Computed values

GaPtTiLi (F-43m); DFT-HSE06; theoretical band-gap energy: 1.76 eV
TcCoO3 (R3); DFT-r2SCAN; formation energy from the elements: -1.41 eV atom⁻¹
GaLiRb2F6 (Fm-3m); DFT-PBE; net magnetic moment μ: 0.00 Bohr magnetons per atom
Sm3InN (Pm-3m); DFT-PBE; formation energy from the elements: -0.91 eV atom⁻¹
AgCd2InSe4 (I-42m); r2SCAN+rVV10; net magnetic moment μ: 0.00 Bohr magnetons per atom
CsAg2F5 (C2/c), element: Ag; r2SCAN+U (U by linear response); r2SCAN+U band gap (own U, no V): 2.33 eV
TlAlO2 (Fd-3m); G0W0 with spin-orbit coupling; theoretical band-gap energy: 3.26 eV
MoTiLaSrO6 (P-1); DFT-r2SCAN; mean atomic volume: 12.5 Å3/atom
LiAlF4 (lithium tetrafluoroaluminate) (C2221); DFT-r2SCAN; ρ: 2.80 g/cm^3; formation energy ΔEcp relative to the most competing phases: 18 meV per atom; atomization energy per atom: 5.08 eV atom⁻¹
Ge2SbTe2 (R3m); r2SCAN+D4; mean atomic volume: 28.6 Å3/atom
bismoclite (bismuth oxychloride); r2SCAN+rVV10; net magnetic moment μ: 0.00 Bohr magnetons per atom
SrMgP2O7 (strontium magnesium pyrophosphate) (P21/c); DFT-r2SCAN; net magnetic moment μ: 0.00 Bohr magnetons per atom
MnSr3AsF5 (R3m); DFT-r2SCAN; magnetisation with non-collinear order allowed: 0.00 T; net moment per magnetic atom from an unconstrained noncollinear calculation: 0.00 Bohr magnetons
Fe4NdLa3O12 (Pm); r2SCAN+U (remark: 4f moments left out); largest local moment: 3.93 Bohr magnetons; saturation magnetization: 0.00 T; energy change from FM to the most stable non-FM ordering: -236 meV per magnetic atom
Cs3AuO (cesium auride oxide) (P63/mmc); DFT-r2SCAN; formation energy from the elements: -0.85 eV atom⁻¹
Cs3FeBr5 (I4/mcm); r2SCAN+rVV10 (remark: the magnetic order is undecided); largest local moment: 3.42 Bohr magnetons; saturation magnetization: 0.14 T; energy change from FM to the most stable non-FM ordering: 0.0 meV per magnetic atom
As2SeS2 (C2); DFT-HSE06; theoretical lowest direct bandgap: 2.10 eV
ReNaF6 (Fm-3m); DFT-r2SCAN; formation energy from the elements: -2.58 eV atom⁻¹
Ga2Fe15Y2 (R-3m); DFT-r2SCAN; ρ: 7.20 g/cm^3; formation energy ΔEcp relative to the most competing phases: 138 meV per atom; atomization energy per atom: 4.44 eV atom⁻¹; DOS at the Fermi level: 0.60 per eV per atom
Co2MnTi2Sb3 (P31); DFT-r2SCAN; formation energy from the elements: -0.40 eV atom⁻¹
Mn3CsO6 (C2/m); r2SCAN+U+rVV10; largest local moment: 3.31 Bohr magnetons; saturation magnetization: 0.00 T; energy change from FM to the most stable non-FM ordering: -17 meV per magnetic atom
GaMg2B2 (R-3m); DFT-r2SCAN; ρ: 3.51 g/cm^3; formation energy ΔEcp relative to the most competing phases: 35 meV per atom; atomization energy per atom: 3.87 eV atom⁻¹; DOS at the Fermi level: 0.25 per eV per atom
Rb3BF6 (Fm-3m); DFT-PBE; formation energy from the elements: -2.54 eV atom⁻¹
CaScAu2Si2 (P-6m2); DFT-r2SCAN; ρ: 7.70 g/cm^3; formation energy ΔEcp relative to the most competing phases: 5 meV per atom; atomization energy per atom: 4.48 eV atom⁻¹; DOS at the Fermi level: 0.46 per eV per atom